Calculated properties

[PBEsol ΔSCF on r2SCAN+rVV10 geometries] clean (100)-oriented TiN surface, surface Ti atom (bonded to H and 5 N; 0.1 Å above the adsorbate-free surface's top heavy atom) beside the adsorbed product of the step MeOH → OMe* + H* (MeOH dissociates at a bond to H), coverage 0.86 per nm² (remark: its lab check passed, but had no case like this; the program warned about the relaxation's electronic state; its calibration, in a metal, may not carry over; the product may have lower forms): Ti 2p3/2 core-level binding energy (CLBE, Fermi-level reference, aligned to one measured peak) = 454.91 eV
[RPBE ΔSCF on r2SCAN+rVV10 geometries] clean (001) face of TiSi₂ in the C54 structure, surface Ti atom (bonded to 8 Si, and to Cl and W of the adsorbate; level with the adsorbate-free surface's top heavy atom; one of 2 alike) beside reacted WCl5 (split into Cl4W (on Si and Ti) and Cl (on Ti)), coverage 0.64 per nm² (remark: its lab check passed, but had no case like this; the thin slab distorts; the surface is metastable, as it has a lower form; its calibration, in a metal, may not carry over; other products may be lower): Ti 2p3/2 core-level binding energy (CLBE, Fermi-level reference, aligned to one measured peak) = 454.02 eV
[PBEsol ΔSCF on r2SCAN+rVV10 geometries] am-InGaZnO₄ with a surface OH concentration of 6.9 per nm², Ti atom (in C4H13N2OTi; bonded to O and 2 N, and to 2 O of the surface) of the adsorbed product of the step O-Ti(NMe2)3* + H2O → O-Ti(NMe2)2(OH)* + HNMe2 (earlier: Ti(NMe2)4 binds at O-H and loses NMe2 as HNMe2), coverage 0.86 per nm² (remark: its lab check passed, but had no case like this; one small patch, and a learned potential made the glass; the surface is metastable, as it has a lower form; its calibration, in a metal, may not carry over; the product may have lower forms; less sure for a transition metal in a compound): binding energy Eb of the titanium 2p3/2 level with respect to the vacuum level of the surface without adsorbates (calibrated to one measured line) = 461.14 eV
[r2SCAN ΔSCF on r2SCAN+rVV10 geometries] (OH + H)/Si₀.₅Ge₀.₅(100) (Si–OH and Ge–H on each dimer, alternate sides of the row), Ti atom (in C6H18N3Ti; bonded to 3 N, and to O of the surface) of the adsorbed product of the step O-H* + Ti(NMe2)4 → O-Ti(NMe2)3* + HNMe2, coverage 0.82 per nm² (remark: its lab check passed, but had no case like this; one random arrangement of the alloy; its calibration, in a metal, may not carry over; the product may have lower forms; less sure, as electrons probably drifted into a level that the hole pulls down; less sure for a transition metal in a compound): binding energy Eb of the titanium 2p3/2 level with respect to the vacuum level of the surface without adsorbates (calibrated to one measured line) = 460.12 eV